First-principles data

a-Ge27Te28Se45; r²SCAN (remark: a learned potential made the glass); ε_s: 11.5
a-Si0.58Ca0.37Al0.05O0.737N0.579; r²SCAN+rVV10 (remark: a learned potential made the glass); mass per unit volume: 2.871 g/cm³; Young's modulus (Y): 109 GPa; mean cation coordination number: 4.68; average nearest-neighbor bond length: 2.041 angstrom; formation energy E_f: -2.31 eV/atom
amorphous Ge18Sb8Se65Te9; r²SCAN with HSE06's shift (remark: a learned potential made the glass; this method failed a lab check: Tauc gap, between like materials); computed optical band gap (Tauc): 1.51 eV
a-Ge15Si20S65; a learned potential; density (d): 2.000 g/cm³; number density n: 32.24 atoms/nm³; ⟨CN⟩: 2.684
Fe77B18C5 amorphous alloy; r²SCAN (remark: a learned potential made the glass); mass per unit volume: 7.281 g/cm³; CN_avg: 12.0; average nearest-neighbor bond length: 2.459 angstrom; formation energy E_f: 0.0664 eV/atom
a-As13Se56S31; r²SCAN+rVV10 (remark: a learned potential made the glass); mass per unit volume: 3.623 g/cm³; Young's modulus (Y): 11.1 GPa; CN_avg: 2.13; average nearest-neighbor bond length: 2.298 angstrom; formation energy E_f: 0.0560 eV/atom
a-Si10B54N36 (mass density 2.648 g cm⁻³); r²SCAN+rVV10 (remark: a learned potential made the glass); Young's modulus (Y): 286 GPa; average nearest-neighbor bond length: 1.653 angstrom; formation energy E_f: -0.545 eV/atom; pressure P: 3.8 GPa
a-Ge20Te50Se25S5; r²SCAN (remark: a learned potential made the glass); ε_s: 17.8
a-Sb40Se38S22; r²SCAN+rVV10 (remark: a learned potential made the glass); mass per unit volume: 4.764 g/cm³; Young's modulus (Y): 17.7 GPa; CN_avg: 2.52; average nearest-neighbor bond length: 2.588 angstrom; formation energy E_f: -0.199 eV/atom
amorphous Al51Si49 oxide; r²SCAN (remark: a learned potential made the glass); ε_s: 6.16
amorphous 27.4B2O3·40.8SiO2·31.8ZnO; r²SCAN with HSE06's shift (remark: a learned potential made the glass); computed optical band gap (Tauc): 5.07 eV; RI at 633 nm: 1.567
a-SiO0.211N1.193; r²SCAN+rVV10 (remark: a learned potential made the glass); mass per unit volume: 2.996 g/cm³; Young's modulus (Y): 234 GPa; mean cation coordination number: 4.03; average nearest-neighbor bond length: 1.730 angstrom; formation energy E_f: -1.29 eV/atom